* hydroxylated alpha-phase Al2O3 (0001) with 15.3 × 10¹⁴ bridging OH groups per cm², C atom (in C4H10AlO4; bonded to H, O and 2 C) of the adsorbed product of the step O-AlMe(OiPr)* + O3 → O-Al(OiPr)(OOOMe)* (earlier: AlMe2(OiPr) monomer binds at O-H and loses Me as CH4), coverage 0.73 per nm²: r²SCAN+rVV10 (remark: the product may have lower forms) bond length C-H 1.10 Å, bond length C-O 1.41 Å, shortest bond length C-C 1.52 Å, longest bond length C-C 1.53 Å, height above the adsorbate-free surface's top heavy atom 3.4 Å
* silylated SiO2 (α-cristobalite, (101) face) with 2.4 –OSi(CH₃)₃ and 2.4 residual OH per nm², C atom (in a molecule with no bond to the surface; bonded to 3 H and C; one of 8 alike) of intact adsorbed Hf(NEt2)4, coverage 0.61 per nm²: r²SCAN+rVV10 (remark: one of several forms of this termination) bond length C-H 1.09 Å, bond length C-C 1.52 Å, height above the adsorbate-free surface's top heavy atom 3.1 Å